hexagonal ordered Hf0.5Zr0.5As0.5P0.5 (space group No. 187) by MACE-MPA-0 (machine-learned potential) -> min. optical phonon freq. at Γ (imag. as negative) 76.01 cm⁻¹
orthorhombic BMoW (space group No. 63) by PBEsol -> min. optical phonon freq. at Γ (imag. as negative) 137.3 cm⁻¹, λ_e-ph 0.448, electronic mean free path ℓ at 300 K 7.205 nm
tetragonal Hf4N4Zr (space group No. 87) by LDA (remark: doubtful: it includes the strain energy of another functional's geometry) -> formation energy from the elements -2.01 eV/atom
BaZrAs2 (space group P63/mmc) by HSE06 (remark: without LO-TO splitting) -> highest optical phonon frequency at Γ 234 cm⁻¹
trigonal As2Cu2PbSr (space group No. 164) by HSE06 (remark: without LO-TO splitting) -> highest optical phonon frequency at Γ 195 cm⁻¹
tetragonal CsLiS (space group No. 129) by TASK -> electron band mass 0.62 m0
orthorhombic HfPt2 (space group No. 63) by HSE06 -> min. optical phonon freq. at Γ (imag. as negative) 43.79 cm⁻¹
MgHgS2 (space group P3m1) by r²SCAN -> calculated lowest direct bandgap 1.161 eV